layered hexagonal (held flat) AlN with Zr on 6.25% of the cation sites and compensating vacancies on 2.08% of the cation sites, clamped to the wurtzite phase's (0001) plane at -1% biaxial strain, one quasi-random Al44Zr3N48 cell; r2SCAN+rVV10 (remark: not checked against measurements); energy above the wurtzite film 397.5 meV per formula unit
layered hexagonal (held flat) AlN with Mg on 16.7% of the cation sites and Ti on 16.7% of the cation sites, clamped to the wurtzite phase's (0001) plane at +3% biaxial strain, one quasi-random Al32Mg8Ti8N48 cell; PBEsol (remark: not checked against measurements); energy above the wurtzite film 44.2 meV per formula unit
Al0.75Sc0.25N in the layered hexagonal phase constrained flat, with anion-site O at 6.25% and compensating cation vacancies at 2.08% of cation sites, on a wurtzite-phase (0001) template at -3% epitaxial strain, single quasirandom Al35Sc12N45O3 supercell; HSE06 on r2SCAN+rVV10 geometries (remark: not checked against measurements); energy above the wurtzite film 505.3 meV per formula unit
layered hexagonal (held flat) AlN with Ca on 16.7% of the cation sites and Ti on 16.7% of the cation sites, clamped to the wurtzite phase's (0001) plane at +2% biaxial strain, one quasi-random Al32Ca8Ti8N48 cell; r2SCAN+rVV10 (remark: not checked against measurements); energy above the wurtzite film 212.9 meV per formula unit
layered hexagonal phase of Al0.75Sc0.25N with zirconium on 6.25% of the cation sites and a compensating cation-vacancy concentration of 2.08% of those sites, constrained to stay flat, on a wurtzite-phase (0001) template at +2% epitaxial strain, single quasirandom Al32Sc12Zr3N48 supercell; r2SCAN (remark: not checked against measurements); energy above the wurtzite film 111.6 meV per formula unit
layered hexagonal (held flat) GaN with In on 8.33% of the cation sites, clamped to the wurtzite phase's (0001) plane at -1% biaxial strain, one quasi-random Ga44In4N48 cell; r2SCAN+rVV10 (remark: not checked against measurements); energy above the wurtzite film 620.2 meV per formula unit
layered hexagonal GaN alloyed with Ca and Ti (16.7% and 16.7% of the cation sublattice, respectively), flat layers imposed, on a wurtzite-phase (0001) template at +2% epitaxial strain, single quasirandom Ga32Ca8Ti8N48 supercell; r2SCAN (remark: not checked against measurements); energy above the wurtzite film 291.8 meV per formula unit
layered hexagonal AlN alloyed with Zn and Ti (8.33% and 8.33% of the cation sublattice, respectively), flat layers imposed, on a wurtzite-phase (0001) template at 0% epitaxial strain, single quasirandom Al40Zn4Ti4N48 supercell; r2SCAN (remark: not checked against measurements); energy above the wurtzite film 361.3 meV per formula unit
layered hexagonal AlN alloyed with Mg and Zr (16.7% and 16.7% of the cation sublattice, respectively), flat layers imposed, on a wurtzite-phase (0001) template at -2% epitaxial strain, single quasirandom Al32Mg8Zr8N48 supercell; PBEsol (remark: not checked against measurements); energy above the wurtzite film 356.8 meV per formula unit
layered hexagonal (held flat) GaN with Zn on 16.7% of the cation sites and Hf on 16.7% of the cation sites, clamped to the wurtzite phase's (0001) plane at +2% biaxial strain, one quasi-random Ga32Zn8Hf8N48 cell; HSE06 on r2SCAN+rVV10 geometries (remark: not checked against measurements); energy above the wurtzite film 296.3 meV per formula unit
Lu-doped layered hexagonal GaN (33.3% of cation sites, layers held flat), on a wurtzite-phase (0001) template at -1% epitaxial strain, single quasirandom Ga32Lu16N48 supercell; r2SCAN (remark: not checked against measurements); energy above the wurtzite film 390.3 meV per formula unit
layered hexagonal GaN alloyed with Mg and Zr (16.7% and 16.7% of the cation sublattice, respectively), flat layers imposed, on a wurtzite-phase (0001) template at -2% epitaxial strain, single quasirandom Ga32Mg8Zr8N48 supercell; HSE06 on r2SCAN+rVV10 geometries (remark: not checked against measurements); energy above the wurtzite film 444.6 meV per formula unit